Simulation summary

Q: What does DFT-PBE give for SnGeTe2 [C2/m] (R-3m order)?
A: The calculated electronic band gap is 0.3 eV.